| Compound | Symmetry | Theory | Shear modulus μ [GPa] | E [GPa] | Poisson's coefficient ν | Mass density [g cm⁻³] | K [GPa] | A^U |
|---|---|---|---|---|---|---|---|---|
| ScNiRu | Imma | r2SCAN | 66.6 | 178 | 0.33 | 7.66 | 177 | 0.35 |
| PtScSi2 | Cmcm | r2SCAN | 55.6 | 148 | 0.33 | 7.42 | 140 | 0.69 |
| CuBSe2 | C2/m | r2SCAN | 22.3 | 56.2 | 0.26 | 5.20 | 34.4 | 1.5 |
| Sr2PdAg | P21/m | r2SCAN | 17.7 | 45.8 | 0.29 | 5.52 | 35.9 | 0.36 |